Simulation summary

Task: estimate the DFT-r2SCAN result for indium beta-alumina (InAl11O17).
Answer: vibrational free energy (50 K) 89 meV/atom, vibrational free energy (100 K) 88 meV/atom, vibrational free energy (200 K) 82 meV/atom, vibrational free energy (298 K) 72 meV/atom, vibrational free energy (600 K) 7 meV/atom and vibrational free energy (1000 K) -130 meV/atom

Q: What does DFT-r2SCAN give for chalcopyrite BeSnAs2 (at 300 kelvin)?
A: The median free path (heat carriers) is 230 nm, the median speed (heat carriers) is 2.4 km/s and the median lifetime (heat carriers) is 94 ps.